DFT results

| Compound | Space group | Functional | Remark | Mixing enthalpy with respect to Cmmm Ba2SrTi3O9 and Cmmm Ba2SrHf3O9 [meV/atom] |
|---|---|---|---|---|
| Ba2 Hf1 O9 Sr1 Ti2 | Cmmm, orthorhombic | r²SCAN | doubtful: the cell and its end members may not have kept one structure | 9.042 |
| Ba2 Hf2 O9 Sr1 Ti1 | Cmmm, orthorhombic | r²SCAN | doubtful: the cell and its end members may not have kept one structure | 4.801 |